PdSi (Pnma, #62), Cl incorporated on the Si sublattice | PBEsol (remark: not checked against measurements; a lower pair with a displaced host atom isn't counted) | defect formation energy relative to the lowest-energy Cl site at the Si-rich limit where a native defect becomes spontaneous 0.70 eV